Al1 Ga1 Sb2 (P-4m2, #115) by DFT (PBEsol) → elastic modulus C13 39.05 GPa, elastic modulus C33 80.43 GPa, elastic modulus C44 37.82 GPa, polycrystalline Poisson's ratio ν (Hill average) 0.262, empirical-model Hv 4.529 GPa, polycrystalline longitudinal sound velocity 4.368 km s⁻¹ [measured: Al0.5Ga0.5Sb (alloy, F-43m): Knoop hardness = 335 kgf/mm² (polycrystal)]
Ge1 Pd1 Pt1 Si1 (P2_1/m, #11) by optB88-vdW → average DOS within approximately ±0.2 eV of the Fermi level 0.291 states/eV per atom
SnGeTe2 (P4/mmm), -1% biaxial strain in the (100) plane by DFT (PBEsol) (remark: without LO-TO splitting) → highest-frequency Γ mode without LO–TO splitting 115 cm-1
Ca1 Ni2 Se4 (Fd-3m, #227) by DFT (PBEsol) → magnetic moment 0.15 μB per atom
ZnSn3O4 (P4mm), at 2 GPa by DFT-LDA → computed bandgap energy 0.78 eV
Mn1 Pt1 Sc1 (Amm2, #38) by DFT (PBE) → heat of formation -0.65 eV per atom
WSnS4 (Imma) by DFT (PBEsol) → mean atomic volume 22.3 A^3/atom
Bi2 Fe1 O6 Sc1 (R3, #146), ε_[0001] = +1.5%, uniaxial by DFT (PBEsol) (remark: not the ground state) → unit-cell edge length a 5.627 Å, length of lattice vector c 14.28 Å, calculated density 7.821 g/cc, mean nearest-neighbour distance 2.053 Å, minimum first-shell distance around Fe 1.950 Å, d_max from Fe to its first coordination shell 2.157 Å